When the Ti-decorated Σ9 [1-10] (221) symmetrical tilt GB in CsCl-type NiAl (Ti on Al sites) (1.35 solute atoms per nm²) is calculated with DFT (r2SCAN) (remark: not checked against measurements; a lower structure may exist), the segregation energy from the same sort of site in bulk NiAl (negative if bound) (most stable site) is -0.53 eV. When the H interstitial near the interfaces of a HfO2/SiO2/Si(001) gate stack (2.8 Å into the amorphous SiO2 from interface 3, the second interface of SiO2 with HfO2, bonded to 1 O at charge +1, bonded to 1 Hf at charge -1) is calculated with HISS (remark: one site in one model; the same calculation in HSE06 missed its lab check), the transition level above valence band of Si (+1/-1) is 0.88 eV. When a C atom (bonded to H, 2 C and Hf, and to Ti of the surface) of intact adsorbed HfCp(NMe2)3 on bare C54-TiSi2(001) (coverage 0.64 per nm²) is calculated with RPBE ΔSCF on r2SCAN+rVV10 geometries (remark: its lab check passed, but had no case like this; the thin slab distorts; the surface is metastable, as it has a lower form; partly dissociated, with a bond stretched by over 18%; at best metastable, as a reacted form is lower), the core-level C 1s binding energy (from the Fermi level, calibrated to one measured line) is 284.33 eV. We ran PBEsol on HSE06 geometries on Sn incorporated on the Si sublattice adjacent to a Cu interstitial defect in α-quartz SiO2 (#154) (charge +2, spin 1/2, about C1 symmetry, nucleus: Sn with 4 O at 1.86 to 2.00 Å, part of the defect, 2.98 Å from the atom with the most spin) (remark: the isotropic part lacks core polarization) and found that its isotropic ¹¹⁹Sn hyperfine coupling a is 52.0 MHz and its axial ¹¹⁹Sn hyperfine coupling b (A∥ = a + 2b) is -2.85 MHz. We ran HSE06 (partly with r2SCAN force constants) + T-matrix and Boltzmann transport on Cr incorporated on the Zn sublattice in zincite (ZnO) (charge +1, 3 unpaired electrons, no free-carrier scattering, 1e20 defects/cm³) (remark: the same calculation in r2SCAN missed its lab check on dopants that give free carriers; the defect's scattering is probably a little low; leaves out scattering by the defect's spin or reorientation; the longest shear waves are probably too slow) and found that its mean phonon-defect scattering rate from the force-constant change alone (0.5 THz) is 0.095 ns⁻¹ and its mean phonon-defect scattering rate from the force-constant change alone (1 THz) is 1.5 ns⁻¹. We ran transition-state theory on rev-vdW-DF2//r2SCAN+rVV10 on the ligand transfer O* + SOF2 → O-SOF* + F*, which hands F to a top In atom (originally bonded to 5 O) on clean (111) surface of bixbyite In2O3 (1.78 nm² cell) (remark: not checked against measurements; a higher saddle may lie on the way; a ligand has nearly transferred in the adsorbed state) and found that its log10 of the rate constant of crossing the barrier in s⁻¹ (from the adsorbed state, 150 °C) is 2.9, its log10 of the rate constant of crossing the barrier in s⁻¹ (from the adsorbed state, 250 °C) is 4.9 and its log10 of the rate constant of crossing the barrier in s⁻¹ (from the adsorbed state, 350 °C) is 6.3. We ran DFT (r2SCAN) on a Cu interstitial defect in ferroelectric LiTaO3 (#161) (remark: this charge state isn't settled) and found that its distance from the Cu atom to its nearest neighbour, O (charge 0) is 1.95 Å. When perovskite SrZrO3 with 2 La for Sr and 1 Sr vacancy in 8 formula units (lowest arrangement found, stress-free, space group Pm, pseudocubic axes a ≤ b ≤ c) is calculated with PBEsol on r2SCAN+rVV10 geometries (remark: not checked against measurements), the mean Born effective charge of La along a is 3.97 e, the mean Born effective charge of La along b is 4.21 e, the mean Born effective charge of La along c is 3.79 e, the mean Born effective charge of Sr along a is 2.48 e, the mean Born effective charge of Sr along b is 2.43 e and the mean Born effective charge of Sr along c is 2.63 e. When a bilayer of SnSSe (S-Sn-Se from the bottom) on HfSe2 in AbC BaC stacking (sites lettered from the bottom, anions in capitals, strained to a common lattice) is calculated with DFT (LDA) (remark: not checked against measurements; rough, as the gap is nearly or fully closed), the energy relative to AbC AcB stacking is 14.25 meV per unit cell, the interlayer spacing between the facing atomic planes is 2.900 Å, the electrostatic potential step (vacuum above minus below) is 119.9 mV, the interlayer shear mode of rigid layers is 13.4 cm-1 and the interlayer breathing mode of rigid layers is 29.8 cm-1. We ran r2SCAN-D4//ωB97X-D3(BJ) on the gas-phase protolysis Ru(EtCp)(dmpd) + HCOOH → Ru(HCOO)(dmpd) + EtCpH (EtCpH: 1-ethylcyclopentadiene, dmpd: 2,4-dimethylpentadienyl) (remark: the same calculation in ωB97M-V missed its lab check on transition metals' reaction enthalpies) and found that its reaction enthalpy at 298 K is 136.9 kJ/mol. When an In atom (bonded to 6 O; 3.84 Å from the defect) at an O vacancy holding one H (charge -1; as H on metal; the missing O was bonded to 2 Ga and 1 Zn; nearest metals Ga at 1.5 Å, Ga at 1.5 Å, Zn at 2.0 Å, Zn at 3.8 Å and In at 3.8 Å) in InGaZnO4 in the amorphous state is calculated with LAK on r2SCAN geometries (remark: such values missed their lab check, which had only other elements; a learned potential made the glass; metals trap two of the electrons, and in HSE06 such forms are almost never as stable as charge +1), the quadrupole coupling C_Q of ¹¹⁵In is 256 MHz. We ran HISS on Ga_As near the HfO2/GaAs(110) interface (5.2 Å into the GaAs from interface 1, the upper (110) face of GaAs against HfO2, at a site bonded to 4 Ga) (remark: one site in one model; its depth differs with its charge; the same calculation in HSE06 missed its lab check) and found that its effective correlation energy U (charge +1) is 0.15 eV.